Simulation summary

Crystal, Space group, Functional, Result
cubic perovskite SnSrO3, -, RPBE+D3, GH 84.48 GPa; E_VRH 209.5 GPa; elastic stiffness constant C11 263.8 GPa; elastic stiffness constant C12 69.51 GPa; elastic stiffness constant C44 76.94 GPa; Voigt-Reuss-Hill Poisson ratio ν_VRH 0.240
Al2GaAsSb2, P3m1, PET-OMat-S+D3(BJ) (machine-learned potential), GH 31.28 GPa; E_VRH 79.43 GPa; elastic stiffness constant C11 105.3 GPa; elastic stiffness constant C12 37.40 GPa; elastic stiffness constant C13 29.25 GPa; elastic stiffness constant C33 115.2 GPa
Si2SnGe, Pmm2, DFT-PBE, GH 43.12 GPa; E_VRH 105.4 GPa; energy relative to the composition-weighted average of SiGe and SiSn in their Pmma forms 13.27 meV per atom
AgNa2Sb, Cmcm, PET-MAD-S 1.6 (machine-learned potential), GH 15.34 GPa; E_VRH 38.02 GPa; Voigt-Reuss-Hill Poisson ratio ν_VRH 0.239; isotropic aggregate VP 3.196 km s⁻¹; polycrystalline shear wave velocity 1.872 km s⁻¹; Debye temperature ΘD from the average sound velocity 208.3 K
Cd6SeSTe4, Cm, Stillinger-Weber (force field), GH 23.53 GPa; E_VRH 60.47 GPa; ω_max(Γ) of the simulation cell 339.7 cm^-1; energy relative to the composition-weighted average of Cd3STe2 and Cd3SeTe2 in their Cm forms 0.326 meV per atom; Voigt-Reuss-Hill Poisson ratio ν_VRH 0.285; isotropic aggregate VP 3.691 km s⁻¹
Sr3CdGe4Si, Cm, PET-MAD-S 1.6 (machine-learned potential), GH 25.62 GPa; E_VRH 64.96 GPa
wurtzite SiGe, P63mc, DFT-r2SCAN, GH 63.77 GPa; E_VRH 152.8 GPa; elastic stiffness constant C11 179.8 GPa; elastic stiffness constant C12 44.39 GPa; elastic stiffness constant C13 26.43 GPa; elastic stiffness constant C33 205.4 GPa
Al4CuPt3, R3, PET-OMAD-S (machine-learned potential), GH 60.52 GPa; E_VRH 161.8 GPa; elastic stiffness constant C11 252.3 GPa; elastic stiffness constant C12 125.8 GPa; elastic stiffness constant C13 123.4 GPa; elastic stiffness constant C33 237.9 GPa